Calculated properties

Ti4Nb4Zn (space group I4/mmm, No. 139), neutral Nb_Ti, supercell size: 27 atoms, reference: pure elements by r2SCAN+D3(BJ) => defect formation energy -0.04 eV